{"compound": "PtPdGeSi", "space_group": "Pmn21", "system": "(100) surface, 5.4 Å film", "method": "DFT (LDA)", "remark": "doubtful: it includes the strain energy of another functional's geometry", "surface energy per unit area [J/m²]": 1.60}